DFT results

Mo₂RuRh₃Si₂ in I4mm, tetragonal / PBEsol (remark: doubtful: the cell and its end members may not have kept one structure) / alloy formation enthalpy from the P4/mmm parent compounds MoRu₂Si and MoRh₂Si -20.80 meV atom⁻¹